Calculated properties

At the PET-OMAD-S (machine-learned potential) level, a 2D form of Bi$_2$Sb$_4$Te$_6$Se$_3$ shows a formation enthalpy of -0.17 eV/atom.